Calculated properties

Compound & Space group & Case & Functional & Remark & Result \\
\hline
orthorhombic ordered W₀.₅Mo₀.₅O₃ & Pmn2₁ & freestanding sheet, 1-layer-thick film & vdW-DF2 & doubtful & ionization energy 8.29 eV \\
trigonal CrWS₂Se₂ & P3m1 & Sb replacing S (next to 3 Cr), doped at 1 in 8, biaxially strained by -2% in the (0001) plane & GGA-PBE & doubtful: it includes the strain energy of another functional's geometry & substitution energy 1.85 eV \\
SrAuBi & P63/mmc & (11-20) surface, 7.3 Å film & SevenNet-0 (machine-learned potential) & - & surface energy 0.40 J/m² \\
VMoB4 & Pmmm & Nb substituting for V, 1 in 4 & r²SCAN+SOC & - & substitution energy 0.14 eV \\